First-principles data

crystal & symmetry & system & functional & result & experiment \\
\hline
tin oxide (SnO) & P$\bar{6}$2m, no. 189 & - & DFT-PBEsol & computed band-gap energy 0.00 eV & SnO (P4/nmm): band gap = 0.7 eV (indirect, optical absorption) \\
beryllium zinc telluride (BeZnTe$_2$) & P$\bar{4}$m2, no. 115 & (001) in-plane biaxial strain of -1.5% & DFT-PBEsol & E$_{strain}$ 3.169 meV per atom; average in-plane normal stress (+ tensile, − compressive) -1.335 GPa & - \\